Calculated properties

[r²SCAN+rVV10] one Ta adatom on the W(110) surface biaxially compressed by 3%: distance to the nearest W atom (at the easiest hop's saddle) = 2.47 Å, height above the clean surface's outermost atom (at the easiest hop's saddle) = 2.00 Å, Bader charge (at the easiest hop's saddle) = 0.37 e, magnitude of its Hirshfeld spin moment (at the easiest hop's saddle) = 0.00 μB
[r²SCAN+rVV10] single Hf adatom on the adsorbate-free W-terminated WC(0001) face: distance to the nearest W atom (at its lowest site) = 2.72 Å, height above the clean surface's outermost atom (at its lowest site) = 2.11 Å, Bader charge (at its lowest site) = 0.61 e, magnitude of its Hirshfeld spin moment (at its lowest site) = 1.07 μB